gas-phase ligand exchange Ru(acac)2(CO)2 + Al(CH3)2Cl → Ru(acac)Cl(CO)2 + Al(acac)(CH3)2, acac: acetylacetonate; ωB97X-D3(BJ); Ru-Cl distance (new bond, first product): 2.31 Å; Mayer bond order of the new Ru-Cl bond in the first product: 1.01; Hirshfeld atomic charge of ruthenium in product 1: 0.46 e; Al–O internuclear separation for the new bond in the second-listed product: 1.85 Å; second-product Mayer bond order for the newly created Al–O bond: 1.34; Hirshfeld partial charge q(Al) in the second product: 0.50 e